First-principles data

monoclinic hafnium oxide, vacancy–C defect pair (V(O)–C(O)), charge -1, spin 1/2, on the O site with 4 Hf at a mean 2.20 Å and the O site with 3 Hf at a mean 2.08 Å, about C1 symmetry, nucleus: O with 4 Hf at 2.10 to 2.26 Å, 2.1 Å from the atom with the most spin by hybrid DFT (HSE06) → ¹⁷O A_iso -7.88 MHz, electron–nuclear dipolar coupling constant T for ¹⁷O (A∥ = A_iso + 2T) -1.64 MHz, oxygen-17 quadrupole coupling constant (QCC) -0.78 MHz, electric field gradient asymmetry parameter 0.88, spin density integrated over the atom's Voronoi cell 0.012 electrons, s-projected spin magnetization within the atom's PAW sphere 0.001 electrons